Cu3Au-type HfRh₃ by r2SCAN+rVV10 → magnetic moment 0.00 μ_B/atom
spinel cadmium ferrite by PBE0 (remark: in its own antiferromagnetic order) → magnetic moment 0.00 μ_B/atom
CsTi₃Bi₅ (P6/mmm) by vdW-DF2 → magnetic moment 0.00 μ_B/atom
MnP-type iridium monosilicide (Pnma) by vdW-DF2 → magnetic moment 0.00 μ_B/atom
LuCo₃B₂ (P6/mmm) by BLYP → magnetic moment 0.00 μ_B/atom
B1 gadolinium mononitride by B3LYP → magnetic moment 3.50 μ_B/atom; vs experimental value: saturation moment per atom 3.5 μB
cubic perovskite TlMnCl3 (Pm-3m) by BLYP (remark: in its own antiferromagnetic order) → magnetic moment 0.00 μ_B/atom
gamma-TiAl (P4/mmm) by B3LYP (remark: in its own antiferromagnetic order) → magnetic moment 0.00 μ_B/atom
L12 FePd₃ (Pm3̄m) by vdW-DF3-opt2 → magnetic moment 1.07 μ_B/atom; vs experimental value: saturation moment per atom 0.975 μB (Cu3Au type (L1_2))
delafossite PdCrO₂ by SCAN (remark: in its own antiferromagnetic order) → magnetic moment 0.00 μ_B/atom
C14 HfMn2 (P63/mmc) by HSE06 hybrid DFT (remark: in its own antiferromagnetic order) → magnetic moment 0.00 μ_B/atom
wolframite nickel(II) tungstate by r2SCAN0 (remark: in its own antiferromagnetic order) → magnetic moment 0.00 μ_B/atom
FeB-type lanthanum monosilicide by optB86b-vdW → magnetic moment 0.00 μ_B/atom
L12 LuPt₃ by BEEF-vdW → magnetic moment 0.00 μ_B/atom
Sc₂Al (P6₃/mmc) by vdW-DF3-opt2 → magnetic moment 0.00 μ_B/atom
franklinite (ZFO) by r2SCAN meta-GGA (remark: in its own antiferromagnetic order) → magnetic moment 0.00 μ_B/atom